Computed values

optB88-vdW//rev-vdW-DF2 gives the reaction Ir(Me-amd)(CO)2* + O* → Ir(Me-amd)(CO)* + CO2* on Ir(111) (Me-amd: N,N'-dimethylacetamidinate) (remark: this method puts whole depositions too far uphill) a reaction energy (each species adsorbed separately) of 0.39 eV.
r2SCAN predicts that an O atom (bonded to 1 In and 3 Zn; 3.37 Å from the defect) at an O vacancy (charge +2; the missing O was bonded to 3 In and 1 Zn; nearest metals In at 2.0 Å, In at 2.2 Å, In at 2.6 Å, Zn at 2.8 Å and Zn at 2.9 Å) in amorphous In-Zn mixed oxide with a molar In-to-Zn ratio of 1:3 (remark: not checked against measurements; a learned potential made the glass; includes a lasting rearrangement of the glass; without the cell's charged background, about 0.2 eV higher per unit of positive charge; with the core hole its sign may differ) has an initial-state O 1s binding-energy shift (relative to its element's mean in the defect-free film) of -0.07 eV and an initial-state O 1s binding-energy shift (relative to the same atom without the defect) of -0.05 eV.
r2SCAN ΔSCF on r2SCAN+rVV10 geometries gives an O atom (in ClMoO2; bonded to Mo; accepting an H bond from O) of the adsorbed product of the step O-H* + MoO2Cl2 → O-MoO2Cl* + HCl on hydroxylated anatase TiO2(001), with 4.7 terminal OH per nm² (coverage 0.78 per nm²) (remark: not checked against measurements; the real surface's full reconstruction is left out; the product may have lower forms) a core-level O 1s binding-energy shift (relative to O bonded to Mo in gaseous MoO2Cl2) of -1.38 eV, an initial-state part of the O 1s shift (relative to O bonded to Mo in gaseous MoO2Cl2) of 0.12 eV and a final-state (screening) part of the O 1s shift (relative to O bonded to Mo in gaseous MoO2Cl2) of -1.50 eV.
r2SCAN gives an In atom (bonded to 5 O and 1 H; to 6 O without the defect; 2.00 Å from the defect) at an O vacancy holding two H (charge +2; as one H on metal and a hydroxyl; the missing O was bonded to 2 In and 1 Ga; nearest metals Ga at 1.9 Å, In at 2.1 Å, In at 2.2 Å, Ga at 3.2 Å and Ga at 3.2 Å) in non-crystalline In–Ga–Zn oxide with [In]:[Ga]:[Zn] = 1:3:2 (remark: not checked against measurements; a learned potential made the glass; without the cell's charged background, about 0.2 eV higher per unit of positive charge; with the core hole its sign may differ) an initial-state In 1s binding-energy shift (relative to its element's mean in the defect-free film) of 0.87 eV and an initial-state In 1s binding-energy shift (relative to the same atom without the defect) of 0.67 eV.
r2SCAN+rVV10 predicts that a shorted thin-film capacitor of wurtzite-structured Al0.75Y0.25N(0001) with Ta-terminated TaN(111) as top and bottom electrodes (8 cation monolayers, zigzag-chain minority-cation order, rs-TaN epitaxially strained to the film, abrupt interfaces, single-domain state, values for the interface that P points away from) (remark: not checked against measurements; the electrode is strained by up to 7.8%; an electrode reconstructed) has a distance from the film's outermost cations to the electrode's first plane of 2.63 Å, a buckling of the electrode's first plane of 0.05 Å, a Bader charge of the nearer half of the electrode of 3.49 e/nm², a mean Bader charge of the film's outermost N of -2.11 e and a greatest height of the film's N beyond its outermost cations of 0.69 Å.
r2SCAN gives the inversion domain boundary of the type IDB* on (11-20) in BeO (beryllium oxide) (P63mc) (periodic images 30 Å apart) (remark: not checked against measurements) a calculated band gap narrowing of 0.070 eV, a valence band edge relative to the perfect crystal's of 0.064 eV and a conduction band edge relative to the perfect crystal's of -0.006 eV.
rev-vdW-DF2//r2SCAN+rVV10 predicts that the reaction [C5H7O2]* + Mo(C6H6)2 → [C5H7O2]Mo(C6H6)* + C6H6 at a full inhibitor layer of acetylacetone (enol) (bound by Hacac → C5H7O2* + ½ H2; 3.3 per nm²) on bare Mo(110) slab (1.54 nm² periodic slab model) (remark: not checked against measurements; a structure isn't fully relaxed; from a constrained structure, not a true saddle; the true top may be higher) has a transition-state energy (relative to the separated reactants) of 1.19 eV.
HSE06-D3(BJ)//r2SCAN+rVV10 gives the reaction O-H* + Hf(NMe2)4 → O-Hf(NMe2)3* + HNMe2 (first ligand exchange) on amorphous InGaZnO4 with 6.9 OH per nm² (1.16 nm² cell) (remark: not checked against measurements; one patch of a glass that a learned potential made) a reaction energy (from the separated reactants to the separated products) of -1.68 eV, a reaction energy (from the separated reactants to the separated products, at the best site found) of -2.41 eV, a reaction energy (from the separated reactants to the adsorbed products, before desorption) of -2.53 eV and a desorption energy of the gaseous product of 0.86 eV.
r2SCAN+rVV10 predicts that the etch step (*O)SiF3 + HCl(g) → *OH + SiClF3(g) (HCl breaking the last Si-O back bond; once the site has reacted with 1 HF) on OH-covered SiO2 (0001) surface (α-quartz model) with 9.7 silanediol-type hydroxyls per nm², counted as OH (in-plane supercell area: 1.44 nm2) has a zero-point correction to the activation barrier (from the adsorbed state) of 0.04 eV, a zero-point correction to the transition-state energy (relative to the separated reactants) of 0.10 eV, a zero-point correction to the adsorption energy before reaction of 0.06 eV and a zero-point correction to the reaction energy (from the separated reactants to the separated products) of 0.11 eV.
HSE06+D3(BJ)//r2SCAN+rVV10 predicts that a cluster of 4 Rh atoms on pristine, unpassivated wurtzite ZnO(10-10) (most favorable adsorption geometry found, cluster unreacted with the surface) (remark: the same calculation in r2SCAN+rVV10 missed its lab check; rests on an intact structure that is metastable against reacting with the surface; its magnetic state differs between methods) has an energy to split into adsorbed clusters of 2 and 2 atoms of 1.79 eV.
PBEsol on r2SCAN geometries gives interstitial F at the coherent twin boundary on (112) in W (tungsten) (Im-3m) (remark: not checked against measurements; may not be converged with the cell's size) a segregation energy (on the lowest site in the fault, negative if bound) of -1.428 eV.
HSE06-D3(BJ)//r2SCAN+rVV10 with a CCSD(T) cluster correction gives the etch step (*Si)GeH(OH)2 → *Si(OH) + GeH(OH)(g) (GeH(OH) leaving) on Si(111) with a monolayer of H (one on each outermost Si atom) (lateral cell size: 1.15 nm²) (remark: r2SCAN+rVV10 missed its lab check on barriers) an activation barrier of 1.33 eV and an overall barrier (largest rise from any state to a later one, desorption included) of 1.33 eV.
HSE06 on r2SCAN geometries gives a Zn atom (neighbours O at 1.93, 1.97 and 1.98 Å; nearest metal In at 3.01 Å; 1.7 Å from the defect) at an O vacancy (charge +1; the missing O was bonded to 3 In and 1 Zn; nearest metals Zn at 1.7 Å, In at 2.1 Å, In at 2.4 Å, In at 2.7 Å and In at 3.4 Å) in amorphous In-Ga-Zn oxide (In:Ga:Zn = 3:1:2) (remark: a learned potential made the glass; it may ionize in a larger cell; this form is never the stable one in HSE06) a net s spin on the atom (in its PAW sphere) of 0.020 electrons, a net p spin on the atom (in its PAW sphere) of 0.025 electrons and a net d spin on the atom (in its PAW sphere) of 0.011 electrons.
HSE06 predicts that O at an interstitial site in amorphous In-Ga-Zn oxide (In:Ga:Zn = 4:1:1 at. ratio) (at a site where it rests at charge 0 as a peroxide ion, with O bonded to Ga at 1.89 Å, In at 2.26 Å, and O bonded to Zn at 1.98 Å, In at 2.21 Å, Ga at 2.21 Å) (remark: a learned potential made the glass; not checked against measurements, and a related check on crystals missed; one site in one model; includes a lasting rearrangement of the glass) has a transition level above valence band (0/-2) of 1.32 eV.
transition-state theory on optB88-vdW//r2SCAN+rVV10 predicts that the reaction O-H* + MoF6 → O-MoF5* + HF at a full inhibitor layer of acetic acid (bound by AcOH + OH* → C2H3O2* + H2O; 5.4 per nm²) on amorphous Al2O3 with 7.2×10¹⁴ OH/cm² (at a gas pressure of 10 Pa, in a 1.11 nm² simulation cell) (remark: not checked against measurements; from a constrained structure, not a true saddle; its electronic state is in doubt; one patch of a glass that a learned potential made; the constraint may raise the top; the reference layer relaxed to a lower form; the slab has a lower form; the true top may be higher; with estimated vibrations) has a Arrhenius activation energy of the reaction from the adsorbed state (400 °C) of 2.85 eV, a log10 of the rate constant of the reaction from the adsorbed state in s⁻¹ (400 °C) of -8.1 and a log10 of the reaction probability per collision (400 °C) of -23.0.
rev-vdW-DF2 predicts that AlH(CH3)2Cl on the Al/Ir-terminated (110) surface of IrAl (remark: a bond is so stretched that an adsorbate may be little more than its pieces) has a shortest bond from adsorbate Al to surface Ir of 2.56 Å, a shortest bond from adsorbate Al to surface Al of 2.91 Å, a shortest bond from adsorbate C to surface Ir of 2.24 Å, a shortest bond from adsorbate Cl to surface Al of 2.53 Å, a shortest bond from adsorbate H to surface Ir of 1.63 Å and a longest Al-C bond length within the adsorbate of 2.36 Å.
HSE06-D3(BJ)//r2SCAN+rVV10 predicts that the reaction O-H* + Hf(OtBu)4 → O-Hf(OtBu)3* + tBuOH (Hf(OtBu)4 = tetrakis(tert-butoxo)hafnium) at a full inhibitor layer of (dimethylamino)trimethylsilane (bound by SiMe3(NMe2) + H* → SiC3H9* + C2H7N; 2.5 per nm²) on amorphous HfO2 with 6.7 OH per nm² (1.19 nm² cell) (remark: not checked against measurements; a surface atom is drawn up, over an unknown barrier; one patch of a glass that a learned potential made) has a reaction energy (from the separated reactants to the adsorbed products) of 0.16 eV and a reaction energy (from the separated reactants to the separated products) of 0.56 eV.
HSE06 on r2SCAN+rVV10 geometries predicts that Al0.67Sc0.33N:La (16.7 cat%), layered hexagonal structure with the layers fixed flat (fully relaxed, single Al24Sc16La8N48 SQS) (remark: this method missed its lab check) has a calculated band gap (counting any defect levels) of 2.12 eV.
r2SCAN+rVV10//rev-vdW-DF2 predicts that the reaction SiN(CH3)2* + H* → HN(CH3)2* + Si* on Ru/Si-terminated CsCl-type RuSi(110) (remark: not checked against measurements) has a reaction energy (each species adsorbed separately) of 0.61 eV.
HSE06 on r2SCAN geometries gives a metal with a share of the trapped electrons at an O vacancy (charge 0) in amorphous Ga-Zn mixed oxide with a molar Ga-to-Zn ratio of 1:2 (remark: such values missed their lab check; a learned potential made the glass; some sites include a lasting rearrangement of the glass) a size of the quadrupole coupling C_Q of ⁷¹Ga (mean over 9 sites where that is Ga) of 23.6 MHz, a size of the quadrupole coupling C_Q of ⁷¹Ga (lowest of 9 sites where that is Ga) of 13.9 MHz, a size of the quadrupole coupling C_Q of ⁷¹Ga (highest of 9 sites where that is Ga) of 31.0 MHz and a scatter (1σ) of the size of the quadrupole coupling C_Q of ⁷¹Ga (over 9 sites where that is Ga) of 6.7 MHz.
HSE06 on r2SCAN+rVV10 geometries predicts that wurtzite AlN with La on 8.33% of the cation sites ((0001) film at -1% biaxial strain, one quasi-random Al44La4N48 cell, lowest unconstrained path found for polarization reversal in 48 formula units) (remark: not checked against measurements) has a switching barrier of 50.5 meV per formula unit.
r2SCAN+rVV10 gives polar orthorhombic (Pca21) HfO2 with Ca on 6.25% of the cation sites and compensating vacancies on 3.12% of the O sites ((001) film, -2% biaxial strain, one Hf30Ca2O62 SQS) a mean Born effective charge of Ca of 2.57 e, a mean Born effective charge of Hf of 5.14 e and a mean Born effective charge of O of -2.57 e.
ωB97M-V/C-PCM//B3LYP-D4 predicts that the aqueous cleavage of the Ge-Cl bond of Ge(OH)3-Cl by OH⁻ (3 further explicit waters, etchant at 1 mol/L, associative path) (remark: this method missed its lab check; in ωB97M-V/SMD it lies below a neighboring minimum, so is no barrier from that side) has a Gibbs energy of the first transition state relative to the separated reactants (Ge-O forms, 25 °C) of -7.0 kJ/mol, a Gibbs energy of the second transition state relative to the separated reactants (H transfer, 25 °C) of -3.6 kJ/mol and a Gibbs energy of the third transition state relative to the separated reactants (Ge-Cl breaks and 2 H transfers, 25 °C) of -9.3 kJ/mol.
RPBE on r2SCAN geometries predicts that Mo diffusion via vacancies in RuTi intermetallic (Pm-3m) (substitutional on the Ti site, paired with V_Ti) (remark: the same calculation in r2SCAN missed its lab check) has an activation energy of diffusion at a fixed vacancy concentration of 2.76 eV.